compound, symmetry, case, method, vacuum work function [eV]
Cu2Sb2S5, C2/m, "sheet, 2 layers", HSE06+D3(BJ), 6.29